Simulation summary

## diamond cubic silicon, (Sn_Si–Feᵢ) defect complex, charge +1, spin 3/2, about C2v symmetry, nucleus: Si with 4 Si at 2.34 to 2.36 Å, 4.55 Å from the atom with the most spin, mean of 4 alike
r2SCAN on HSE06 geometries results
net spin on the atom (in its Voronoi cell): 0.009 electrons

## 4H-silicon carbide, (Cl_C–V_Si) defect complex, 4H polytype, charge +2, spin 3/2, on the hexagonal site of Si and the quasi-cubic site of C, about Cs symmetry, nucleus: Si with 4 C at 1.85 to 1.90 Å, 1.85 Å from the atom with the most spin, mean of 2 alike
DD-PBE0 on HSE06 geometries results
remark: a state with opposed spins is lower; the ground state is unsure
net spin on the atom (in its Voronoi cell): 0.012 electrons

## monoclinic hafnia, (F_O–Nᵢ) defect complex, charge +1, spin 1/2, on the O site with 3 Hf at a mean 2.08 Å, about C1 symmetry, nucleus: Hf with 7 O at 2.04 to 2.31 Å and 1 N at 2.78 Å, 2.78 Å from the atom with the most spin
PBEsol on HSE06 geometries results
remark: this charge is never the stable one
net spin on the atom (in its Voronoi cell): 0.007 electrons